{"compound": "amorphous In-Ga-Zn-O (In:Ga:Zn = 3:1:1)", "system": "O atom (bonded to 2 In and 1 Ga at 1.86 to 2.08 Å), defect-free, melt-quenched sample 7", "method": "HSE06 on r2SCAN geometries", "remark": "such values missed their lab check; a learned potential made the glass", "C_Q(¹⁷O) [MHz]": 6.46}
{"compound": "amorphous oxide of Ga and Zn in the atomic ratio 1:1", "system": "O atom (bonded to 2 Ga and 2 Zn; to 2 Ga and 1 Zn without the defect; 2.93 Å from the defect) at an O vacancy holding one H (charge +1; as H on metal; the missing O was bonded to 1 Ga and 2 Zn; nearest metals Zn at 1.6 Å, Zn at 1.9 Å, Ga at 2.8 Å, Ga at 3.2 Å and Ga at 3.4 Å)", "method": "LAK on r2SCAN geometries", "remark": "such values missed their lab check; a learned potential made the glass; includes a lasting rearrangement of the glass; the sign means little, as η is near 1", "C_Q(¹⁷O) [MHz]": -3.13}
{"compound": "amorphous In-Ga-Zn-O (In:Ga:Zn = 2:3:1)", "system": "O atom (bonded to 1 In and 3 Ga; 3.21 Å from the defect) at an O vacancy (charge 0; the missing O was bonded to 1 In, 2 Ga and 1 Zn; nearest metals In at 1.6 Å, Ga at 1.7 Å, Ga at 2.3 Å, Zn at 2.8 Å and Ga at 3.4 Å)", "method": "LAK on r2SCAN geometries", "remark": "such values missed their lab check; a learned potential made the glass", "C_Q(¹⁷O) [MHz]": 2.38}
{"compound": "a-InGaZnO₄ at a low density of 5.53 g/cm³", "system": "O atom (bonded to 3 In and 1 Ga; 3.29 Å from the defect) at interstitial H (charge +1; as a hydroxyl; nearest metals In at 2.5 Å, In at 2.6 Å, Ga at 2.9 Å, In at 3.2 Å and In at 3.5 Å)", "method": "r2SCAN", "remark": "such values missed their lab check; a learned potential made the glass", "C_Q(¹⁷O) [MHz]": 2.97, "EFG asymmetry parameter η": 0.89}
{"compound": "amorphous oxide of In and Ga in the atomic ratio 2:1", "system": "O atom (neighbours In at 2.14 Å (which has 6 O), In at 2.16 Å (5 O), In at 2.17 Å (6 O), In at 2.27 Å (5 O); 2.53 Å from the defect) at an O vacancy holding two H (charge 0; as two H on metals; the missing O was bonded to 1 In and 2 Ga; nearest metals Ga at 2.0 Å, Ga at 2.1 Å, In at 2.4 Å, In at 2.9 Å and Ga at 3.6 Å)", "method": "HSE06 on r2SCAN geometries", "remark": "such values missed their lab check; a learned potential made the glass", "C_Q(¹⁷O) [MHz]": 2.66, "EFG asymmetry parameter η": 0.44}
{"compound": "amorphous oxide of Ga and Zn in the atomic ratio 5:1", "system": "O atom (bonded to 2 Ga and 1 Zn; 3.73 Å from the defect) at an O vacancy (charge 0; the missing O was bonded to 3 Ga; nearest metals Ga at 1.5 Å, Ga at 1.6 Å, Ga at 2.1 Å, Ga at 3.6 Å and Ga at 3.7 Å)", "method": "LAK on r2SCAN geometries", "remark": "such values missed their lab check; a learned potential made the glass", "C_Q(¹⁷O) [MHz]": 4.46}
{"compound": "amorphous In-Zn oxide (In:Zn = 2:1)", "system": "O atom (bonded to 3 In and 1 Zn; 3.56 Å from the defect) at an O vacancy (charge +2; the missing O was bonded to 1 In and 3 Zn; nearest metals Zn at 1.9 Å, Zn at 2.3 Å, Zn at 2.4 Å, In at 2.5 Å and In at 3.3 Å)", "method": "LAK on r2SCAN geometries", "remark": "such values missed their lab check; a learned potential made the glass", "C_Q(¹⁷O) [MHz]": -1.38}
{"compound": "amorphous oxide of Ga and Zn in the atomic ratio 1:2", "system": "O atom (bonded to 4 Zn; 3.17 Å from the defect) at an O vacancy (charge +2; the missing O was bonded to 2 Ga and 1 Zn; nearest metals Zn at 2.8 Å, Ga at 2.9 Å, Ga at 3.0 Å, Zn at 3.0 Å and Ga at 3.3 Å)", "method": "HSE06 on r2SCAN geometries", "remark": "such values missed their lab check; a learned potential made the glass; includes a lasting rearrangement of the glass", "C_Q(¹⁷O) [MHz]": 2.24}
{"compound": "amorphous In-Ga-Zn-O (In:Ga:Zn = 2:1:2)", "system": "O atom (bonded to 2 In and 2 Zn at 1.91 to 2.20 Å), defect-free, melt-quenched sample 7", "method": "HSE06 on r2SCAN geometries", "remark": "such values missed their lab check; a learned potential made the glass", "C_Q(¹⁷O) [MHz]": -2.22}
{"compound": "amorphous oxide of In and Ga in the atomic ratio 1:2", "system": "O atom (bonded to 1 In and 2 Ga; 1.83 Å from the defect) at an O vacancy holding two H (charge +2; as one H on metal and a hydroxyl; the missing O was bonded to 3 Ga; nearest metals Ga at 2.0 Å, Ga at 2.1 Å, Ga at 2.3 Å, Ga at 2.8 Å and Ga at 3.1 Å)", "method": "r2SCAN", "remark": "such values missed their lab check; a learned potential made the glass", "C_Q(¹⁷O) [MHz]": -4.27, "EFG asymmetry parameter η": 0.43}
{"compound": "amorphous In-Ga-Zn-O (In:Ga:Zn = 1:4:1)", "system": "O atom (bonded to 3 Ga; 3.00 Å from the defect) at an O vacancy (charge +2; the missing O was bonded to 2 In and 1 Ga; nearest metals In at 2.3 Å, Ga at 2.7 Å, In at 2.8 Å, Ga at 3.1 Å and Ga at 3.3 Å)", "method": "LAK on r2SCAN geometries", "remark": "such values missed their lab check; a learned potential made the glass", "C_Q(¹⁷O) [MHz]": 5.83}
{"compound": "amorphous oxide of Ga and Zn in the atomic ratio 2:1", "system": "O atom (bonded to 3 Ga; 2.48 Å from the defect) at an O vacancy (charge 0; the missing O was bonded to 3 Ga; nearest metals Ga at 1.4 Å, Ga at 2.2 Å, Ga at 2.8 Å, Zn at 3.3 Å and Ga at 3.3 Å)", "method": "LAK on r2SCAN geometries", "remark": "such values missed their lab check; a learned potential made the glass", "C_Q(¹⁷O) [MHz]": 5.90}
{"compound": "amorphous In-Ga oxide (In:Ga = 3:1)", "system": "O atom (bonded to 3 In; 3.07 Å from the defect) at an O vacancy with one H 3.7 Å away (charge -1; as H on metal; the missing O was bonded to 2 In and 1 Ga; the metals nearest to the vacant site are In at 2.0 Å, In at 2.0 Å, In at 3.4 Å, In at 3.4 Å and In at 3.5 Å)", "method": "LAK on r2SCAN geometries", "remark": "such values missed their lab check; a learned potential made the glass; metals trap two of the electrons, and in HSE06 such forms are almost never as stable as charge +1", "C_Q(¹⁷O) [MHz]": 5.07}
{"compound": "amorphous In-Ga-Zn-O (In:Ga:Zn = 1:2:1)", "system": "O atom (bonded to 2 In and 2 Zn at 2.00 to 2.26 Å), defect-free, melt-quenched sample 7", "method": "r2SCAN", "remark": "such values missed their lab check; a learned potential made the glass", "C_Q(¹⁷O) [MHz]": -2.50, "EFG asymmetry parameter η": 0.39}
{"compound": "amorphous In-Ga-Zn-O (In:Ga:Zn = 2:1:3)", "system": "O atom (bonded to 4 Zn; 2.46 Å from the defect) at an O vacancy holding one H (charge -1; as H on metal; the missing O was bonded to 2 In and 2 Zn; nearest metals In at 1.4 Å, In at 2.3 Å, Zn at 2.4 Å, Zn at 3.1 Å and Zn at 3.1 Å)", "method": "HSE06 on r2SCAN geometries", "remark": "such values missed their lab check; a learned potential made the glass; it may ionize in a larger cell; metals trap two of the electrons, and in HSE06 such forms are almost never as stable as charge +1", "C_Q(¹⁷O) [MHz]": 2.86}
{"compound": "amorphous In-Ga-Zn-O (In:Ga:Zn = 4:1:1)", "system": "O atom (bonded to 2 In and 1 Ga at 1.83 to 2.12 Å), defect-free, melt-quenched sample 6", "method": "HSE06 on r2SCAN geometries", "remark": "such values missed their lab check; a learned potential made the glass", "C_Q(¹⁷O) [MHz]": 6.51}
{"compound": "amorphous In-Ga-Zn oxide (In:Ga:Zn = 3:2:1)", "system": "O atom (neighbours Ga at 2.08 Å (which has 4 O), In at 2.09 Å (5 O), In at 2.14 Å (5 O), In at 2.50 Å (6 O); 2.47 Å from the defect) at an O vacancy (charge +2; the missing O was bonded to 1 In, 1 Ga and 1 Zn; nearest metals Ga at 2.2 Å, In at 2.5 Å, Zn at 2.6 Å, In at 3.1 Å and Ga at 3.5 Å)", "method": "r2SCAN", "remark": "such values missed their lab check; a learned potential made the glass", "C_Q(¹⁷O) [MHz]": 3.80, "EFG asymmetry parameter η": 0.32}
{"compound": "amorphous In-Zn oxide (In:Zn = 1:1)", "system": "O atom (bonded to 1 In and 2 Zn; 2.75 Å from the defect) at interstitial H (charge +1; as a hydroxyl; nearest metals Zn at 2.3 Å, Zn at 2.3 Å, Zn at 2.6 Å, In at 2.6 Å and In at 2.8 Å)", "method": "LAK on r2SCAN geometries", "remark": "such values missed their lab check; a learned potential made the glass", "C_Q(¹⁷O) [MHz]": -2.59}
{"compound": "amorphous In-Ga-Zn-O (In:Ga:Zn = 5:1:6)", "system": "O atom (bonded to 1 In and 3 Zn at 1.96 to 2.13 Å), defect-free, melt-quenched sample 6", "method": "r2SCAN", "remark": "such values missed their lab check; a learned potential made the glass", "C_Q(¹⁷O) [MHz]": 2.51, "EFG asymmetry parameter η": 0.72}
{"compound": "amorphous In-Ga-Zn-O (In:Ga:Zn = 5:1:3)", "system": "O atom (bonded to 1 In and 2 Ga at 1.87 to 2.06 Å), defect-free, melt-quenched sample 6", "method": "HSE06 on r2SCAN geometries", "remark": "such values missed their lab check; a learned potential made the glass", "C_Q(¹⁷O) [MHz]": -4.40}
{"compound": "amorphous oxide of In and Zn in the atomic ratio 5:1", "system": "O atom (bonded to 4 In; 3.06 Å from the defect) at an O vacancy (charge +2; the missing O was bonded to 3 In; nearest metals In at 2.3 Å, In at 2.4 Å, In at 2.4 Å, In at 3.2 Å and In at 3.5 Å)", "method": "HSE06 on r2SCAN geometries", "remark": "such values missed their lab check; a learned potential made the glass", "C_Q(¹⁷O) [MHz]": -0.99}
{"compound": "amorphous oxide of In and Zn in the atomic ratio 1:2", "system": "O atom (bonded to 1 In and 3 Zn; 3.25 Å from the defect) at an O vacancy with two H 4.3 Å away (charge 0; as two H on metals; the missing O was bonded to 4 In; the metals nearest to the vacant site are In at 2.2 Å, In at 2.7 Å, In at 2.7 Å, In at 2.9 Å and Zn at 3.0 Å)", "method": "HSE06 on r2SCAN geometries", "remark": "such values missed their lab check; a learned potential made the glass; includes a lasting rearrangement of the glass", "C_Q(¹⁷O) [MHz]": -2.64}
{"compound": "a-Ga₂O₃", "system": "O atom (bonded to 3 Ga; 3.48 Å from the defect) at an O vacancy (charge +2; the missing O was bonded to 4 Ga; nearest metals Ga at 2.0 Å, Ga at 2.1 Å, Ga at 2.5 Å, Ga at 2.7 Å and Ga at 3.1 Å)", "method": "r2SCAN", "remark": "such values missed their lab check; a learned potential made the glass", "C_Q(¹⁷O) [MHz]": 6.39, "EFG asymmetry parameter η": 0.60}
{"compound": "amorphous In-Ga oxide (In:Ga = 1:1)", "system": "O atom (of a hydroxyl; neighbours Ga at 1.91 Å (which has 5 O), Ga at 1.99 Å (5 O); H at 0.989 Å; 0.99 Å from the defect) at interstitial H (charge -1; as a hydroxyl; nearest metals In at 2.4 Å, Ga at 2.4 Å, Ga at 2.5 Å, Ga at 2.8 Å and Ga at 3.1 Å)", "method": "HSE06 on r2SCAN geometries", "remark": "such values missed their lab check; a learned potential made the glass; it may ionize in a larger cell; metals trap two of the electrons, and in HSE06 such forms are almost never as stable as charge +1", "C_Q(¹⁷O) [MHz]": -6.12, "EFG asymmetry parameter η": 0.28}